Q: What does r²SCAN give for Ca2Cu3AlGe4 (space group P-4m2)?
A: The incompressibility is 85 GPa.

Q: What does r2SCAN+rVV10 give for C₈H₁₂O₈Si (space group P-42₁c, no. 114)?
A: The average volume per atom is 9 Å³/atom.

Task: estimate the r2SCAN+U result for SrCaMnWO₆ (space group F-43m, no. 216).
Answer: total magnetic moment per atom 0.0 μ_B/atom

Q: What does r²SCAN give for YCu2Zn3 (space group P6/mmm)?
A: The incompressibility is 105 GPa.

Q: What does r2SCAN+rVV10 give for Sn4I7Br (space group P3m1)?
A: The minimum tin–bromine bond distance d_min is 3.01 Å and the minimum tin–iodine bond distance d_min is 3.18 Å.

Q: What does r²SCAN give for ZrCuAuAl (space group P6₃mc, no. 186)?
A: The second-order elastic constant C11 is 224 GPa, the second-order elastic constant C12 is 107 GPa, the second-order elastic constant C13 is 99.9 GPa, the second-order elastic constant C33 is 235 GPa and the second-order elastic constant C44 is 66.0 GPa.

Q: What does r²SCAN give for Mg2Pt3Al (space group Cmmm)?
A: The platinum 5d density of states at the Fermi energy per eV per platinum atom is 0.13 and the aluminum 3p density of states at the Fermi energy per eV per aluminum atom is 0.26.

Q: What does r²SCAN give for Hf₂ZrIrCu₂Al₃ (space group Amm2, no. 38)?
A: The interband part of Im ε(ω) at a photon energy of 0.5 eV is 43, the interband part of Im ε(ω) at a photon energy of 0.75 eV is 28, the interband part of Im ε(ω) at a photon energy of 1 eV is 29, the interband part of Im ε(ω) at a photon energy of 1.25 eV is 29, the interband part of Im ε(ω) at a photon energy of 1.5 eV is 24 and the interband part of Im ε(ω) at a photon energy of 2 eV is 21.

Task: estimate the r²SCAN result for La₂Rh₄Bi₃ (space group Cmce, no. 64).
Answer: perceptual lightness L* 75, color coordinate a* 2, b* 0.00 and metric chroma C*ab 2

Task: estimate the r²SCAN result for LaCu₆P₂ (space group P4/mmm, no. 123).
Answer: ħω_p 5.09 eV, √⟨v_F²⟩ 6.18 ×10⁵ m/s, product of electrical resistivity ρ and carrier mean free path λ 12.9 ×10⁻¹⁶ Ω m², minimum unscreened plasma frequency 4.60 eV, Drude plasma energy (maximum over directions) 5.94 eV and ρλ product along the best axis 10.3 ×10⁻¹⁶ Ω m²

Task: estimate the r2SCAN+rVV10 result for Na₃NpPu₂Se₆ (space group C2/m, no. 12).
Answer: E_VBM − E_VBM(opposite spin) 1.66 eV and absolute difference between majority- and minority-spin CBM energies 1.08 eV

Q: What does r2SCAN shifted to the HSE06 gap give for NaCaAlSi₂O₇ (space group P2₁, no. 4)?
A: The n (E ∥ b, λ = 589 nm) is 1.60, the refractive index at 15° from [001] at a wavelength of 589 nm is 1.60 and the refractive index at 589 nm for light polarized at 17° to a is 1.61.
As measured, NaCaAlSi2O7 (sodium melilite, P-421m) has a refractive index of 1.58 (at 589 nm, in the basal plane).